formula, method, remark, result
"melt-quenched amorphous La2O3-MgO (40 mol% MgO, balance La2O3)", r²SCAN with HSE06's shift, a learned potential made the glass, calculated Tauc bandgap Eg 4.94 eV; real part of the refractive index at 633 nm 2.025
amorphous Hf92Al8 oxide, r²SCAN+rVV10, a learned potential made the glass, material density 9.105 g/cm^3; E-modulus 151 GPa; mean number of nearest neighbours around a cation 6.32; average bond length 2.091 angstrom; formation energy per atom (E_form) -3.69 eV per atom
"melt-quenched amorphous Al2O3-Y2O3-SiO2 (20.7 mol% Y2O3 and 19.8 mol% SiO2, balance Al2O3)", DFT-HSE06, a learned potential made the glass, calculated band gap including tail states 5.45 eV
"melt-quenched amorphous La2O3-TiO2-ZrO2 (35.8 mol% ZrO2 and 23.5 mol% La2O3, balance TiO2)", r²SCAN+rVV10, a learned potential made the glass, material density 5.324 g/cm^3; E-modulus 99.9 GPa; mean number of nearest neighbours around a cation 6.37; average bond length 2.238 angstrom; formation energy per atom (E_form) -3.63 eV per atom